First-principles data

1. Ta₆Ru₆SiTe₂₃ [Cm]: r2SCAN meta-GGA formation enthalpy -0.40 eV atom⁻¹
2. bismuth copper oxysulfide (BiCuOS) [P4/nmm]: rev-vdW-DF2 formation enthalpy -0.77 eV atom⁻¹
3. CaTbPd₂P₂ [P6₃/mmc]: r2SCAN meta-GGA formation enthalpy -1.28 eV atom⁻¹
4. Cs₄Ge₁₁Si₁₂ [Pm3̄n]: r²SCAN+rVV10 formation enthalpy -0.01 eV atom⁻¹
5. Rb₂SrCa₆ [P3̄m1]: r²SCAN+rVV10 formation enthalpy 0.08 eV atom⁻¹
6. Li2PdGa [F-43m]: r2SCAN meta-GGA formation enthalpy -0.54 eV atom⁻¹
7. Bi3SbS6 [Pm]: r2SCAN meta-GGA formation enthalpy -0.37 eV atom⁻¹
8. Rb3Zr2I7 [P2/m]: r²SCAN+rVV10 formation enthalpy -1.36 eV atom⁻¹
9. MnWN₂ [P6₃/mmc]: r2SCAN meta-GGA formation enthalpy -0.63 eV atom⁻¹
10. Cd₂TeSe [R3m]: r²SCAN+rVV10 formation enthalpy -0.60 eV atom⁻¹
11. Hg₂Nb₂O₇ pyrochlore: r2SCAN meta-GGA formation enthalpy -2.00 eV atom⁻¹
12. L10 PdZn [P4/mmm]: r²SCAN+rVV10 formation enthalpy -0.60 eV atom⁻¹